Calculated properties

Si(111), with one H on each top Si atom, then modified (added HF: 1.7 per nm²), recoil ejection of F from the surface, kick along the outward normal to the F atom, which has 1 F-Si bond to the surface and lies 0.10 Å below the highest atom, 1.15 nm² cell at 0 K / r2SCAN meta-GGA (remark: Bader's method divides the host's own bonds unreliably) / mean Bader charge on the bonded Si neighbors before the kick: 2.07 e
amorphous In-Zn-O with In:Zn = 2:1, 11 O atoms (those within 4 Å of the defect) at an O vacancy holding one H (charge +1; as H on metal; the missing O was bonded to 4 In and 1 Zn; nearest metals Zn at 2.1 Å, In at 2.3 Å, In at 2.3 Å, In at 2.5 Å and In at 2.7 Å) / r2SCAN meta-GGA (remark: not checked against measurements; a learned potential made the glass; without the cell's charged background, about 0.2 eV higher per unit of positive charge) / initial-state contribution to the mean oxygen 1s binding-energy shift from the same atoms in the absence of the defect: 0.11 eV